Calculated properties

Ba2AsBr in R-3m by DFT (PBEsol) → theoretical band gap 1.03 eV
Rb2AuCuTe2 in C2/m by B3LYP → theoretical lowest direct band-gap energy E_dir 2.874 eV
CrNi2 in Pnma by vdW-DF (remark: doubtful: it includes the strain energy of another functional's geometry) → ΔH_f 0.09 eV atom⁻¹
Sr2Ti2Sb2OF2 in I4/mmm, +2.25% biaxial strain in the (001) plane, other dimensions held by PET-OMat-S (machine-learned potential) → E_strain 11.66 meV per atom, half-trace of the in-plane stress tensor (compression negative) 3.810 GPa
W3MoO12 in I4mm, at p = 6 GPa by DFT (PBEsol) → theoretical lowest direct band-gap energy E_dir 0.364 eV
NaBi2TaO6 in R3, R3 chemical order, 29% hetero-pairs by DFT (r2SCAN) → ΔH_f -2.03 eV atom⁻¹
Hf3RhFe2Al3 in P-62m by DFT (r2SCAN) → mass per unit volume 9.733 g/cm3, avg. NN distance r_NN 2.590 Å, lattice parameter along the a axis 7.043 Å, lattice parameter c 3.301 Å, mean distance between the iron site and the 9 closest atoms 2.670 Å
1T-SiTe2 in P-3m1, +2.4% uniaxial strain along [1-100], other dimensions held by HSE06+D3(BJ) → theoretical band gap 0.00 eV
Ta3W5 in R32 by DFT (r2SCAN) → reflectivity at 589 nm 61.80 %, refractive index at 193 nm 2.122, 193 nm extinction coefficient 2.806
CaScPb6 in P4/mmm by DFT (PBEsol) → ΔH_f -0.28 eV atom⁻¹
Na2CaBe2F8 in R-3m by PET-MAD-S 1.6 (machine-learned potential) (remark: without LO-TO splitting) → top zone-centre optical mode 860 cm^-1
TaCoPd6 in P-6m2 by PET-OMat-S (machine-learned potential) (remark: without LO-TO splitting) → top zone-centre optical mode 229 cm^-1
Pd5Ag2Sb in I4/mmm by DFT (PBEsol) → c33 195.7 GPa, c44 75.21 GPa, Voigt-Reuss-Hill Poisson ratio ν_VRH 0.370, v_L (polycrystal) 4.454 km/s, transverse sound velocity v_t of the polycrystalline aggregate 2.022 km/s, Debye temperature derived from elastic moduli 271.3 K
MgHgTe2 in Aem2 by hybrid DFT (HSE06) → atomic volume 34.5 Å3/atom
Ta2CrOs in P4/mmm by WC → theoretical band gap 0.00 eV
Co2Cu4Al in C2/m by PET-OMat-S (machine-learned potential) (remark: without LO-TO splitting) → top zone-centre optical mode 324 cm^-1